Al2 P4 Sn1 Zn1 (I-42m) by DFT-r2SCAN -> computed energy band gap 1.54 eV
Ga2 H4 P4 Zn1 (I-4) by HSEsol -> magnetization M 0.00 μ_B/atom
GdAl23Ge6O48 (Pm) by DFT-r2SCAN -> elastic shear modulus 103 GPa, tensile modulus 262 GPa
Al1 Li1 N4 Si2 (Pc) by G₀W₀@r²SCAN -> computed fundamental band gap from G₀W₀ 6.82 eV
Nd2MgNi2 (P4/mbm) by DFT-r2SCAN -> crystal density 6.59 g cm⁻³, decomposition energy (negative if stable) 13 meV per atom, density of states at the Fermi level 0.69 per eV per atom
Bi1 Pd1 Ta6 (Cmcm) by DFT-PBEsol -> bulk elastic modulus 152 GPa
Ga1 Ni6 O8 (Fm-3m), (111) surface plane, slab: large by the study of adsorption in BEEF-vdW (on RPBE's structures) -> BEEF-vdW ensemble standard deviation of the OH adsorption energy 0.18 eV, BEEF-vdW ensemble standard deviation of the OOH adsorption energy 0.40 eV, spread of the binding energy difference between adsorbed OH and OOH across the BEEF-vdW ensemble 0.23 eV
CaNiO3 (P6322) by r²SCAN+U -> cell volume per atom 12.2 Å^3/atom
Ir3 O14 Pb4 Pt1 (C2/m), (110) surface plane by DFT-r2SCAN -> surface energy σ 1.18 J/m^2
Ni1 Pt17 S36 (P2/m) by r²SCAN+rVV10 -> bulk elastic modulus 50 GPa
La12Cu11CoO36 (P-1) by DFT-HSE06 (remark: the magnetic order is undecided) -> largest local moment 2.93 μ_B, Js 0.03 T
Hf15 N29 Sc13 (P1) by r²SCAN+rVV10 -> formation energy from the elements -2.17 eV atom⁻¹
Mo5 N29 Ti25 (P4/m) by DFT-r2SCAN -> magnetization M 0.00 μ_B/atom
CoSbSe (Pmn21) by r²SCAN+D3 -> elastic shear modulus 81 GPa, tensile modulus 197 GPa
Co1 Si3 Th2 (P6/mmm) by DFT-r2SCAN -> crystal density 8.51 g cm⁻³, decomposition energy (negative if stable) -36 meV per atom, cohesive energy 5.89 eV atom⁻¹, density of states at the Fermi level 0.30 per eV per atom
Bi4 Pt3 Rh3 Sn2 (P-3m1) by r²SCAN+rVV10 -> formation energy from the elements -0.34 eV atom⁻¹
Ca1 N2 Ta1 (R-3m) by r²SCAN+rVV10 -> crystal density 8.67 g cm⁻³, cohesive energy 6.54 eV atom⁻¹, density of states at the Fermi level 0.301 per eV per atom
Te3 Ti1 (P21/m), (001) surface plane by vdW-DF-cx -> WF 4.82 eV
Cu1 Mo14 O77 V13 (R3) by r²SCAN+rVV10 -> formation energy from the elements -2.09 eV atom⁻¹
Al2 Au2 Sr1 (P4/nmm) by DFT-r2SCAN -> formation energy from the elements -0.69 eV atom⁻¹
K2 Sc1 Te2 (P-3m1) by r²SCAN+rVV10 -> crystal density 3.22 g cm⁻³, decomposition energy (negative if stable) 108 meV per atom, cohesive energy 3.38 eV atom⁻¹, density of states at the Fermi level 0.32 per eV per atom
Nb1 Os1 Si2 (Pbam) by DFT-r2SCAN -> cell volume per atom 14.5 Å^3/atom
Fe5Sn7 (I4mm) by DFT-r2SCAN -> cell volume per atom 19.5 Å^3/atom
Ag3 Al5 S9 (P21) by r²SCAN+rVV10 -> magnetization M 0.00 μ_B/atom
La2Ti2Si2O11 (P21/c) by DFT-r2SCAN -> crystal density 4.69 g cm⁻³, decomposition energy (negative if stable) 53 meV per atom, cohesive energy 6.78 eV atom⁻¹
Rb3Ti8O8N4 (P-3m1) by DFT-r2SCAN -> computed energy band gap 0.00 eV
Ag14 Br18 I1 Li3 (Cm) by r²SCAN+D4 -> cell volume per atom 28.5 Å^3/atom
AgAu3Sc4O8 (P63/mmc) by DFT-HSE06 -> formation energy from the elements -2.35 eV atom⁻¹
Ba2GeSiBN (Imm2) by r²SCAN+rVV10 -> magnetization M 0.00 μ_B/atom
In2Si2O7 (C2/m) by a search for surface states (r²SCAN) -> computed energy range of the band gap covered by surface states 0.63 eV, computed intrusion of filled surface bands into the bulk gap 0.28 eV, computed in-gap extent of unoccupied surface states below the bulk CBM 0.35 eV
B2 Ba1 Ir1 Ru1 (C2/c) by DFT-r2SCAN -> cell volume per atom 16.0 Å^3/atom
Cs2BeSiTe4 (C2) by G₀W₀@r²SCAN (with r²SCAN's spin-orbit coupling added) -> computed lowest direct energy gap at the G0W0 level including spin–orbit interaction 3.12 eV, computed Eg,dir − Eg (G0W0+SOC) 0.12 eV